Calculated properties

amorphous InGaZnO$_{4}$ with one O atom replaced by N, O site with d(O–Ga) = 1.83 Å and d(O–In) = 2.11, 2.18, 2.27 Å in the defect-free cell; HSE06 (remark: a learned potential made the glass; not checked against measurements, and a related check on crystals missed; a single hole may be bound too weakly; one site in one model); correlation energy U -0.62 eV